Simulation summary

Task: estimate the r²SCAN+rVV10 + transition-state theory with a kT/h prefactor result for O vacancy close to the Ge(001)/HfO2 interface (0.4 Å into the amorphous HfO2 from interface 1, the upper (001) face of Ge against HfO2, total charge 0, reaction: the O vacancy + H2 → 2 H on its cations) (remark: one path at one site in one model; the bonds that change differ from those named; not checked against measurements).
Answer: log10 of the zero-point-corrected forward rate per second (at 125 °C) -3.2, log10 of the zero-point-corrected forward rate per second (at 400 °C) 3.6, log10 of the zero-point-corrected reverse rate per second (at 125 °C) -9.2 and log10 of the zero-point-corrected reverse rate per second (at 400 °C) 0.0